Simulation summary

| Compound | System | Theory | Remark | Result |
|---|---|---|---|---|
| interstitial oxygen in amorphous InGaZnO4 | at a site where it rests at charge 0 as a peroxide ion, with O bonded to Ga at 1.94 Å, Ga at 2.32 Å, and O bonded to Ga at 1.89 Å, Zn at 2.27 Å, Zn at 2.36 Å | r2SCAN meta-GGA | a learned potential made the glass; not checked against measurements, and a related check on crystals missed; a single hole may be bound too weakly; one site in one model | correlation energy U including structural relaxation -0.53 eV |
| Ta_6 cluster adsorbed on the α-cristobalite SiO2(101) surface at a coverage of 4.9 single silanols/nm² | lowest-energy geometry found, no chemical reaction with the support | r2SCAN+rVV10 | this method missed its lab check; may include a change of the surface itself; rests on an intact structure that is metastable against reacting with the surface | energy gain per atom on clustering of isolated adatoms (positive if clustering is favorable) 4.01 eV; ΔE per atom relative to bulk metal 3.08 eV; average energy per atom needed to remove all atoms of the cluster from the surface to vacuum as free atoms 5.23 eV; E_frag (4 + 2 atoms, fragments adsorbed) 6.56 eV; E_frag (3 + 3 atoms, fragments adsorbed) 6.90 eV |